Calculated properties

Within r2SCAN meta-GGA, Gd3MgAlS7 [P63, #173] is found to have a shear modulus of 38.2 GPa, a Young's modulus of 95.2 GPa, a Poisson's ratio of 0.24, a density of 4.86 g/cm³, an incompressibility K of 62.1 GPa and an A^U of 0.11.
Within r2SCAN meta-GGA, Nb4GaC2As [P-6m2] is found to have a shear modulus of 116 GPa, a Young's modulus of 290 GPa, a Poisson's ratio of 0.25, a density of 7.77 g/cm³, an incompressibility K of 196 GPa and an A^U of 0.58.
ordered AgTe0.5S1.5 [Cc, #9] was studied in r2SCAN meta-GGA, where its shear modulus equals 11.6 GPa, its Young's modulus equals 30.8 GPa, its Poisson's ratio equals 0.33, its density equals 5.14 g/cm³, its incompressibility K equals 26.1 GPa and its A^U equals 2.0.
Within r2SCAN meta-GGA, Bi2Cu2O2TeS [P4mm, #99] is found to have a shear modulus of 32.1 GPa, a Young's modulus of 84.9 GPa, a Poisson's ratio of 0.32, a density of 8.57 g/cm³, an incompressibility K of 78.8 GPa and an A^U of 0.52.
Within r2SCAN meta-GGA, LaCuAl4Ge2 [R-3m, #166] is found to have a shear modulus of 58.6 GPa, a Young's modulus of 143 GPa, a Poisson's ratio of 0.22, a density of 4.78 g/cm³, an incompressibility K of 86.2 GPa and an A^U of 0.26.
Within r2SCAN meta-GGA, La2ScIr3Ge4 [P-4m2] is found to have a shear modulus of 42.0 GPa, a Young's modulus of 114 GPa, a Poisson's ratio of 0.36, a density of 10 g/cm³, an incompressibility K of 132 GPa and an A^U of 0.19.
C10H24AlN3 [P-1, #2] was studied in r2SCAN+rVV10, where its shear modulus equals 5.6 GPa, its Young's modulus equals 14.5 GPa, its Poisson's ratio equals 0.30, its density equals 1.20 g/cm³, its incompressibility K equals 11.4 GPa and its A^U equals 1.9.
TaGa2Al [I4/mmm, #139] was studied in r2SCAN meta-GGA, where its shear modulus equals 101 GPa, its Young's modulus equals 245 GPa, its Poisson's ratio equals 0.21, its density equals 9.33 g/cm³, its incompressibility K equals 141 GPa and its A^U equals 0.07.
Within r2SCAN meta-GGA, Nb6VSn [Pm-3] is found to have a shear modulus of 81.3 GPa, a Young's modulus of 211 GPa, a Poisson's ratio of 0.29, a density of 8.41 g/cm³, an incompressibility K of 171 GPa and an A^U of 0.18.
Ca2MgIr4Ge3 [P-4m2, #115] was studied in r2SCAN meta-GGA, where its shear modulus equals 48.7 GPa, its Young's modulus equals 131 GPa, its Poisson's ratio equals 0.34, its density equals 10 g/cm³, its incompressibility K equals 137 GPa and its A^U equals 0.24.
SrYAg [I4mm] was studied in r2SCAN meta-GGA, where its shear modulus equals 19.2 GPa, its Young's modulus equals 48.8 GPa, its Poisson's ratio equals 0.27, its density equals 4.92 g/cm³, its incompressibility K equals 35.1 GPa and its A^U equals 0.04.
BaLaZn2Si2 [P-3m1] was studied in r2SCAN meta-GGA, where its shear modulus equals 45.4 GPa, its Young's modulus equals 110 GPa, its Poisson's ratio equals 0.21, its density equals 5.20 g/cm³, its incompressibility K equals 61.9 GPa and its A^U equals 0.16.
SrPdRhO6 [P312, #149] was studied in r2SCAN meta-GGA, where its shear modulus equals 40.4 GPa, its Young's modulus equals 107 GPa, its Poisson's ratio equals 0.32, its density equals 5.25 g/cm³, its incompressibility K equals 93.6 GPa and its A^U equals 0.74.
Zr3NbFe4 [P4/mmm, #123] was studied in r2SCAN meta-GGA, where its shear modulus equals 54.7 GPa, its Young's modulus equals 146 GPa, its Poisson's ratio equals 0.33, its density equals 7.78 g/cm³, its incompressibility K equals 144 GPa and its A^U equals 0.97.
lithium hexahydroxostannate (Li2Sn(OH)6) [P21/c, #14] was studied in r2SCAN meta-GGA, where its shear modulus equals 26.0 GPa, its Young's modulus equals 65.8 GPa, its Poisson's ratio equals 0.26, its density equals 3.07 g/cm³, its incompressibility K equals 46.0 GPa and its A^U equals 0.43.
Within r2SCAN meta-GGA, Nb3Fe4B7 [Cmcm, #63] is found to have a shear modulus of 194 GPa, a Young's modulus of 470 GPa, a Poisson's ratio of 0.21, a density of 7.28 g/cm³, an incompressibility K of 273 GPa and an A^U of 0.10.
La2Ni5C3 [P4/mbm, #127] was studied in r2SCAN meta-GGA, where its shear modulus equals 53.3 GPa, its Young's modulus equals 143 GPa, its Poisson's ratio equals 0.34, its density equals 7.32 g/cm³, its incompressibility K equals 147 GPa and its A^U equals 0.97.
ordered ScSe0.5S0.5 [R-3m, #166] was studied in r2SCAN meta-GGA, where its shear modulus equals 51.3 GPa, its Young's modulus equals 131 GPa, its Poisson's ratio equals 0.27, its density equals 4.39 g/cm³, its incompressibility K equals 95.7 GPa and its A^U equals 1.4.
Within r2SCAN meta-GGA, SrCaCu4 [Immm] is found to have a shear modulus of 24.6 GPa, a Young's modulus of 64.3 GPa, a Poisson's ratio of 0.31, a density of 5.11 g/cm³, an incompressibility K of 52.6 GPa and an A^U of 0.27.
RuMo2Te4 [P-1, #2] was studied in r2SCAN+rVV10, where its shear modulus equals 26.7 GPa, its Young's modulus equals 67.2 GPa, its Poisson's ratio equals 0.26, its density equals 7.57 g/cm³, its incompressibility K equals 46.5 GPa and its A^U equals 2.5.
half-Heusler ZrNiGe [F-43m, #216] was studied in r2SCAN meta-GGA, where its shear modulus equals 88.2 GPa, its Young's modulus equals 221 GPa, its Poisson's ratio equals 0.25, its density equals 7.36 g/cm³, its incompressibility K equals 150 GPa and its A^U equals 0.00.
V3W2Cr4 [P-3m1, #164] was studied in r2SCAN meta-GGA, where its shear modulus equals 102 GPa, its Young's modulus equals 270 GPa, its Poisson's ratio equals 0.33, its density equals 10.4 g/cm³, its incompressibility K equals 259 GPa and its A^U equals 0.65.
ZrCoIr2 [P4/mmm, #123] was studied in r2SCAN meta-GGA, where its shear modulus equals 99.1 GPa, its Young's modulus equals 259 GPa, its Poisson's ratio equals 0.31, its density equals 14.9 g/cm³, its incompressibility K equals 223 GPa and its A^U equals 1.3.
Within r2SCAN meta-GGA, Fe3Ga4 [C2/m] is found to have a shear modulus of 66.6 GPa, a Young's modulus of 170 GPa, a Poisson's ratio of 0.27, a density of 7.73 g/cm³, an incompressibility K of 124 GPa and an A^U of 0.33. In the lab, it shows a density of 7.58 g/cm³ (Fe3Ga4 type, monoclinic, direct density measurement).